{"compound": "HfSn3S7Te", "space_group": "P3m1", "method": "HSE06+D3(BJ)", "average DOS within approximately ±0.4 eV of the Fermi level [states/eV per atom]": 0.084}
{"compound": "MgSc2CSb", "space_group": "P2/m, #10", "system": "B at the C position (B_C), 1 in 6", "method": "PBEsol", "average DOS within approximately ±0.4 eV of the Fermi level [states/eV per atom]": 0.400}
{"compound": "Ni2PtAg5", "space_group": "Cmmm, #65", "method": "PBEsol", "average DOS within approximately ±0.4 eV of the Fermi level [states/eV per atom]": 1.046, "Hill-averaged shear modulus GH [GPa]": 46.21, "Young's modulus (Voigt–Reuss–Hill average) [GPa]": 125.9, "highest Gamma-point phonon wavenumber of the calculated cell [cm⁻¹]": 212.2, "ΔE_mix vs. Cmmm Pt3Ag5 and Cmmm Ni3Ag5 [meV per atom]": -14.34, "Poisson's ratio νH in the Hill approximation": 0.363}
{"compound": "MnCo2Al4", "space_group": "R-3m, #166", "method": "BEEF-vdW", "average DOS within approximately ±0.4 eV of the Fermi level [states/eV per atom]": 0.467, "largest atomic spin magnetic moment [μ_B]": 2.770}